Crystal	Symmetry	System	Method	Remark	Result
alpha-alumina	-	Si-Zn pair (Si(Al)–Zn(Al))	HSE	some electrons of Si_Al–Zn_Al(-4) may be the host's own; Si_Al–Zn_Al(-4) may not be converged; some electrons of Si_Al(-3) may be the host's own	binding energy (positive if they attract) (Si_Al(-3) + Zn_Al(-1) → Si_Al–Zn_Al(-4)) -0.61 eV
Ca3Ge4	No. 176	N incorporated on the Ge sublattice (N(Ge)), on the 12i (0.09, 0.35, 0.1) site	r2SCAN with HSE06 band edges	further charges may be stable	transition level above valence band (+1/-1) 0.61 eV; transition level below conduction band (+1/-1) 0.09 eV
bixbyite indium oxide	No. 206	Sn-vacancy pair (Sn(In)–V(In))	HSE	the host may rearrange around Sn_In–v_In(+2); v_In(+2) can rearrange into a lower defect; the host may rearrange around v_In(+2)	binding energy (positive if they attract) (Fermi level at the host's own trapped hole's level) -0.27 eV
C-type yttrium oxide	-	vacancy-vacancy pair (V(O)–V(Y))	r²SCAN	at or just beyond a band edge in HSE06	transition level above valence band (-3/-4) 5.10 eV
Pb2(BO3)Br	P321	Si on B's site, in the growth that favours it most	r2SCAN with HSE06 band edges	-	formation energy with Fermi level at valence band top (charge +1) -0.72 eV; formation energy with Fermi level at valence band top (charge 0) 2.73 eV; formation energy with Fermi level at valence band top (charge -1) 5.73 eV
zeta-Fe2N-type ditungsten carbide	-	dilute Cr solute	r²SCAN	it replaces W	heat of solution at saturation 0.02 eV; change of volume -2.2 Å³ per solute atom; solute moment 2.0 μB
RhAsO4	No. 109	(1 0 1) surface, O termination above RhO2, from the bulk band edges	HSE	-	electron affinity 6.01 eV
SrYCuSe2S	No. 63	(0 0 1) surface, a half layer of SrCuS termination above Se	r²SCAN	-	filled surface states above valence top 0.28 eV; tensile surface stress averaged over directions 0.0 N/m
Y3CuGeSe7	No. 173	Y monovacancy (V(Y)), growth conditions most conducive to defect formation	r2SCAN with HSE06 band edges	further charges may be stable	formation energy with Fermi level at valence band top (charge +3) 2.75 eV; formation energy with Fermi level at valence band top (charge +1) 2.39 eV; formation energy with Fermi level at valence band top (charge -1) 3.61 eV; formation energy with Fermi level at valence band top (charge -2) 3.79 eV; formation energy with Fermi level at valence band top (charge -3) 4.80 eV
Y3SeBr7	No. 156	-	r2SCAN+rVV10	-	exfoliation energy 11.1 meV/Å²; exfoliation energy 58 meV/atom; layer step in vacuum level 0.26 eV; layer thickness between outermost nuclei 3.20 Å
La2AuP2O	No. 12	Au and La on each other's sites, charge: 0	r²SCAN	ends as another defect, in which an exchanged atom lies far from the site that it was given	energy to exchange two nearby atoms 3.46 eV
NiV2O6·4H2O	No. 15	(0 0 1) surface, H termination above O (out of VO2H2), O, VOH2 (out of VO2H2) and 2 O	r2SCAN+U	-	filled surface states above valence top 0.11 eV; tensile surface stress averaged over directions 0.2 N/m